First-principles data

* amorphous InGaZnO4 of low density (5.24 g/cm³), Ga atom (bonded to 4 O; 2.48 Å from the defect) at interstitial H (charge +1; as a hydroxyl; nearest metals Ga at 2.5 Å, Zn at 2.5 Å, Zn at 2.9 Å, In at 3.1 Å and In at 3.4 Å): HSE06 on r2SCAN geometries (remark: such values missed their lab check; a learned potential made the glass) ⁷¹Ga NMR quadrupolar coupling parameter C_Q -16.0 MHz
* clean AlN(10-10) slab, surface Al atom (bonded to 3 N, and to F of the adsorbate; 0.1 Å above the adsorbate-free surface's top heavy atom; Al-N 1.88 to 1.95 Å, Al-adsorbate F 1.66 Å; one of 2 alike) beside reacted WF6 (split into F4W (on Al and N) and 2 × F (on Al)), coverage 1.08 × 10¹⁴ cm⁻²: PBEsol ΔSCF on r2SCAN+rVV10 geometries (remark: its lab check passed, but had no case like this; its calibration, in a metal, may not carry over; other products may be lower) Al 2p3/2 BE (vs. E_vac of the adsorbate-free surface, one-point calibration to experiment) 78.05 eV
* amorphous In-Ga-Zn oxide (In:Ga:Zn = 2:1:3), O atom (bonded to 2 In, 1 Ga and 1 Zn; 3.18 Å from the defect) at interstitial H (charge -1; as H on metal; nearest metals In at 1.7 Å, Ga at 2.6 Å, Zn at 2.7 Å, Ga at 2.8 Å and Zn at 3.1 Å): LAK on r2SCAN geometries (remark: such values missed their lab check; a learned potential made the glass; usually not the lowest form at this charge; includes a lasting rearrangement of the glass) electric quadrupole coupling constant C_Q of the O-17 nucleus -2.29 MHz
* reaction Al(MeCp)(CH3)2* → Al(CH3)2* + (MeCp)* on Al3Sc(111): non-spin-polarized r2SCAN+rVV10//rev-vdW-DF2 (remark: the same calculation in rev-vdW-DF2 missed its lab check; these minima needn't be the lowest) forward activation energy from the local minimum immediately preceding the transition state 0.075 eV, reverse barrier height measured from the first local minimum past the saddle point 0.876 eV
* SiO2 on 4H-SiC(11-20), C atom (bonded to 4 Si at 1.75 to 1.93 Å; 1.7 Å from the defect's centre; 2.3 Å into the 4H-SiC from the interface) at a Si dangling bond (backed by three C) (charge +1; 1.1 Å into the 4H-SiC from the interface) in a stack: HSE06 ΔSCF (remark: atoms' shifts narrowly missed their lab check; one small model of the interface) C 1s CLS vs. the mean BE inside defect-free 4H-SiC 0.98 eV
* m-ZrO2(-111) hydroxylated with 4.5 bridging OH nm⁻², reaction O-H* + MoCl5 → O-MoCl4* + HCl, cell footprint 1.33 nm²: optB88-vdW//r2SCAN+rVV10 (remark: not checked against measurements) adsorbed-product state energy with respect to the isolated reactants -3.06 eV, overall energy change of reaction from isolated reactants to isolated products -2.45 eV, byproduct desorption energy, E_des 0.61 eV
* (012) twin in C54 TiSi2, a shortest, c longest: RPBE (remark: not checked against measurements) work of separation (W_sep) 2.37 J/m^2
* a-Al2O3 with a surface OH coverage of 7.2 per nm², reaction [C4H7O2]* + MoCl5 → Cl* + [C4H7O2]MoCl4* at a full inhibitor layer of butanoic acid (bound by nPrCOOH + OH* → C4H7O2* + H2O; 4.5 per nm²), 1.11 nm² supercell, gas pressure 10 Pa: transition-state theory on HSE06-D3(BJ)//r2SCAN+rVV10 (remark: not checked against measurements; from a constrained structure, not a true saddle; in the adsorbed product the ligand only bridges to the surface; one patch of a glass that a learned potential made; the constraint may raise the top; the product can fall back, so it assumes a further step that takes 1 s; the slab has a lower form; with estimated vibrations) log10(r_net / s⁻¹) per site at 250 °C, competing reactions neglected -8.8, log10(r_net / s⁻¹) per site at 400 °C, competing reactions neglected -10.3, log10(r_net / s⁻¹) per site at 550 °C, competing reactions neglected -11.2